DFT results

Pd5RhSc4 (C2/m, No. 12) by r²SCAN → width of the hyperbolic region 0.00 eV, average interband ε₂ between 800 and 2500 nm 38